Computed values

crystal & symmetry & method & remark & energy of mixing from SnS2 and NbS2 in the P-3m1 structure [meV/atom] \\
\hline
NbSn3S8 & P-3m1 & HSE06+D3(BJ) & doubtful: the cell and its end members may not have kept one structure & 88.95 \\